- (101) surface of α-cristobalite SiO2 with 4.9 Q³ silanols/nm², band of the Si-O stretch of OH bonded to Si (mixed with the motion of the slab's own bonds; one mode per cell) at the reacting site after the step O-Hf(OMe)3* + H2S → O-Hf(OMe)2(SH)* + MeOH (earlier: Hf(OMe)4 monomer binds at O-H and loses OMe as MeOH), 1.6 nm² cell: rev-vdW-DF2 (remark: such values missed their lab check in r2SCAN+rVV10; the product may have lower forms) band position (harmonic approximation) 910 cm⁻¹